First-principles data

DFT-r2SCAN run on CrTaN₂ (R-3m, #166), at the lattice parameters of CrMoN₂ finished: density of states within about 0.2 eV of the Fermi energy = 0.418 states/eV per atom, average band velocity magnitude at EF = 4.970 10⁵ m/s, spin polarisation of the electronic states near the Fermi level = 29.59 %, maximum site-projected spin moment = 2.613 μ_B
DFT-PBE run on Ni₅AuSn₂ (Amm2, #38), at the lattice parameters of Cu₅AuSn₂ finished: density of states within about 0.2 eV of the Fermi energy = 0.794 states/eV per atom
LDA (VWN) run on FeCo2PtNi4 (P-4m2) finished: density of states within about 0.2 eV of the Fermi energy = 1.111 states/eV per atom, spin polarisation of the electronic states near the Fermi level = -57.32 %, maximum site-projected spin moment = 2.635 μ_B
DFT-PBEsol run on TaHfCN (R3m) finished: density of states within about 0.2 eV of the Fermi energy = 0.289 states/eV per atom, average band velocity magnitude at EF = 7.824 10⁵ m/s
DFT-PBEsol run on Ti₃NbSi₂Pb₂ (Pmmm, #47), at a pressure of 16 GPa finished: density of states within about 0.2 eV of the Fermi energy = 0.669 states/eV per atom
DFT-PBE run on HfVS4, sheet finished: density of states within about 0.2 eV of the Fermi energy = 0.461 states/eV per atom, spin polarisation of the electronic states near the Fermi level = 94.41 %, maximum site-projected spin moment = 1.060 μ_B
TPSS run on B19 MoIr (Pmma) finished: density of states within about 0.2 eV of the Fermi energy = 0.667 states/eV per atom, average band velocity magnitude at EF = 5.794 10⁵ m/s
DFT-PBEsol run on FeN (iron mononitride) (Fm-3m, #225) (remark: not the ground state) finished: density of states within about 0.2 eV of the Fermi energy = 1.264 states/eV per atom, average band velocity magnitude at EF = 2.948 10⁵ m/s, spin polarisation of the electronic states near the Fermi level = -48.80 %
DFT-PBEsol run on RuNiGe4 (R-3m), -1% biaxial strain in the (10-10) plane finished: density of states within about 0.2 eV of the Fermi energy = 0.476 states/eV per atom, ΔE vs. the undeformed cell = 1.601 meV per atom, half-trace of the in-plane stress tensor (compression negative) = -1.357 GPa
DFT-PBE run on GaAlNAs (P3m1, #156) finished: density of states within about 0.2 eV of the Fermi energy = 0.106 states/eV per atom
revPBE run on Ni₇Au (Fm-3m, #225) finished: density of states within about 0.2 eV of the Fermi energy = 1.640 states/eV per atom, spin polarisation of the electronic states near the Fermi level = -80.62 %, maximum site-projected spin moment = 0.706 μ_B
DFT-PBE run on Li₂ZnGe (F-43m, #216) (remark: doubtful) finished: density of states within about 0.2 eV of the Fermi energy = 0.040 states/eV per atom